First-principles data

AlGeO<sub>3</sub> [P-31m] | r2SCAN0 | total magnetic moment per atom 0.00 μB/atom
CoAl(BO<sub>3</sub>)<sub>2</sub> [P2<sub>1</sub>/c] | r²SCAN | total magnetic moment per atom 0.00 μB/atom
B4 zinc(II) oxide | HSE | total magnetic moment per atom 0.00 μB/atom; vs lab value: ZnO (P63mc): saturation moment per atom = 0.0045 μB (298 K, defect-induced, 480 nm sputtered oxygen-tuned film; thicker films diamagnetic, SQUID magnetometry)
LiGa<sub>3</sub>Al<sub>6</sub>SnAs<sub>10</sub> [R3m] | r²SCAN | total magnetic moment per atom 0.00 μB/atom